First-principles data

formula; symmetry; system; functional; defect formation energy [eV]
HfSiSe (hafnium silicon selenide); P4/nmm; neutral Si antisite on the Se site, under -1% of biaxial strain in the (001) plane, 24-atom cell, from the pure elements; PBEsol; 2.27
WSSe; Pm; neutral Se monovacancy (site 4 of 4), 24-atom cell, from the pure elements; r2SCAN+D3(BJ); 2.92